First-principles data

Calculations on MgAlCH [P4/mmm] (+1.5% uniaxial strain along [110], other dimensions held) with DFT (PBE) yield a calculated band gap E_g of 0.0 eV.
Calculations on Cd2HfSnO6 [R3] (on the lattice of Zn2HfSnO6) with HSE06+D3(BJ) yield a calculated band gap E_g of 4.0 eV.